Hf5Mn4Ru [P4/mmm], (110) surface, 6.7 Å film by DFT-HSE06 -> N(E) within ~0.2 eV of E_F 0.623 states/eV per atom, spin polarization near the Fermi level -22.52 %, maximum site-projected spin moment 4.042 Bohr magnetons
Hf4SbAsP2 [P-6m2, hexagonal] by rev-vdW-DF2 -> N(E) within ~0.2 eV of E_F 0.216 states/eV per atom
Sc2TiMnSi2 [P-4m2] by PBEsol+SOC -> N(E) within ~0.2 eV of E_F 0.943 states/eV per atom, maximum site-projected spin moment 1.401 Bohr magnetons, maximum absolute local orbital moment 0.016 Bohr magnetons
FeCo5Ga6 [Immm, orthorhombic], (001) face, thickness t = 6.0 Å by HISS -> N(E) within ~0.2 eV of E_F 0.157 states/eV per atom, maximum site-projected spin moment 2.995 Bohr magnetons
Mg2LaAu4Zn [R-3m, rhombohedral], (11-20) face, thickness t = 9.0 Å by DFT-r2SCAN -> N(E) within ~0.2 eV of E_F 0.546 states/eV per atom
Ti4TaAl5 [P2/m, monoclinic], (110) face, thickness t = 10.3 Å by DFT-PBEsol -> N(E) within ~0.2 eV of E_F 0.948 states/eV per atom
Mn5Ir [P-62m, hexagonal] by OFR2 -> N(E) within ~0.2 eV of E_F 1.143 states/eV per atom
Co4ZnGa3 [R-3m, rhombohedral], (11-20) face, thickness t = 8.0 Å by HISS (remark: doubtful: the cells may be in different spin or electronic states, so their differences needn't come from the stated change) -> N(E) within ~0.2 eV of E_F 0.312 states/eV per atom
Ag2CuSnSe4 [I-42m, tetragonal] by r²SCAN+D3(BJ) -> N(E) within ~0.2 eV of E_F 0.530 states/eV per atom
Mg3Pt7 [C2/m, monoclinic] by DFT-r2SCAN -> N(E) within ~0.2 eV of E_F 0.608 states/eV per atom
Ca4Mg3 [R-3, rhombohedral], (10-10) face, thickness t = 8.6 Å by DFT (LDA) -> N(E) within ~0.2 eV of E_F 0.942 states/eV per atom
SrIr4Ga2Ge4, (001) slab, thickness t ≈ 9 Å (ordered-cell indices), Pb substitution at the outermost Ge sites by DFT-r2SCAN -> N(E) within ~0.2 eV of E_F 0.356 states/eV per atom
ZrPd2Cu [Pmmn, orthorhombic], (100) face, thickness t = 9.1 Å by vdW-DF3-opt1 -> N(E) within ~0.2 eV of E_F 0.545 states/eV per atom
gamma-iron disilicide, (110) face, thickness t = 7.6 Å by DFT-r2SCAN -> N(E) within ~0.2 eV of E_F 0.667 states/eV per atom
Ba2AuO4 [I4/mmm, tetragonal], (001) face, thickness t = 6.4 Å by DFT-r2SCAN -> N(E) within ~0.2 eV of E_F 0.093 states/eV per atom
MoCuAl4 [P4/mmm, tetragonal], (101) face, thickness t = 13.5 Å by DFT-HSE06 (remark: doubtful: the cells may differ in a second way, such as a distortion that only some of them made, so their differences needn't come from the stated change) -> N(E) within ~0.2 eV of E_F 0.421 states/eV per atom
IrRhIn2 [Fm-3m, cubic], (110) face, thickness t = 4.5 Å by DFT-r2SCAN (remark: doubtful) -> N(E) within ~0.2 eV of E_F 0.738 states/eV per atom
Au3In3Sn2 [Pmm2, orthorhombic] by DFT-PBEsol -> N(E) within ~0.2 eV of E_F 0.410 states/eV per atom
MgLaCuZn [F-43m], (110) surface, 4.9 Å film by HISS -> N(E) within ~0.2 eV of E_F 0.289 states/eV per atom
NiCu2Al [I-4m2, tetragonal], (100) face, thickness t = 7.2 Å by MS-PBEl (remark: doubtful) -> N(E) within ~0.2 eV of E_F 0.393 states/eV per atom
La4SbSe2S [Imma, orthorhombic], (110) face, thickness t = 9.1 Å by HISS -> N(E) within ~0.2 eV of E_F 0.335 states/eV per atom
La6RhCo2 [P-31m] by r²SCAN+rVV10 -> N(E) within ~0.2 eV of E_F 0.948 states/eV per atom
NbW3Mo2 [P4/mmm], (101) surface, 12.0 Å film by rev-vdW-DF2 -> N(E) within ~0.2 eV of E_F 0.676 states/eV per atom
Hf2Zr3C5 [C2/m, monoclinic], (100) face, thickness t = 4.7 Å by DFT-r2SCAN -> N(E) within ~0.2 eV of E_F 0.820 states/eV per atom
LaNiAu2 [Cmcm, orthorhombic], (010) face, thickness t = 14.6 Å by HISS -> N(E) within ~0.2 eV of E_F 0.417 states/eV per atom
ZrCoC [P-62m, hexagonal], (10-10) face, thickness t = 5.1 Å by DFT-r2SCAN -> N(E) within ~0.2 eV of E_F 0.466 states/eV per atom, maximum site-projected spin moment 1.664 Bohr magnetons
Pd2Al, (001) film, about 15 Å thick, with Pt for the outermost Pd by DFT (LDA) (remark: doubtful) -> N(E) within ~0.2 eV of E_F 0.291 states/eV per atom
TaMnPt2 [I4/mmm], (100) surface, 3.9 Å film by DFT-HSE06 (remark: doubtful) -> N(E) within ~0.2 eV of E_F 0.339 states/eV per atom
Mg2Pd [I4/mcm], (100) surface, 6.3 Å film by DFT (LDA) -> N(E) within ~0.2 eV of E_F 0.424 states/eV per atom
Ca2YGa6, (10-10) slab, thickness ≈ 13 Å, indexed as {11-20} in the underlying hexagonal cell, Cd substituted for the outermost Ca by HSE12s+SOC -> N(E) within ~0.2 eV of E_F 0.442 states/eV per atom
Fe2CoNi3 [P-3m1, trigonal], (10-10) face, thickness t = 4.3 Å by DFT-HSE06 (remark: doubtful: the cells may be in different spin or electronic states, so their differences needn't come from the stated change) -> N(E) within ~0.2 eV of E_F 0.296 states/eV per atom, spin polarization near the Fermi level -20.89 %, maximum site-projected spin moment 3.276 Bohr magnetons
TiSi (titanium monosilicide) [Cmmm, orthorhombic], (100) face, thickness t = 16.2 Å by r²SCAN+rVV10 (remark: doubtful) -> N(E) within ~0.2 eV of E_F 0.548 states/eV per atom